First-principles data

O vacancy near the amorphous La₂O₃/amorphous HfO₂ interface, z = 0.5 Å into a-HfO₂ (z = 0 at interface 1), bonding neighbors: 2 Hf, 2 La; r²SCAN (remark: one site in one model; shallow levels aren't counted; a lower structure may be missing); equilibrium charge state for E_F = E_VBM of a-La₂O₃ 2 e; thermodynamically stable charge state for E_F at the a-La₂O₃ CBM -1 e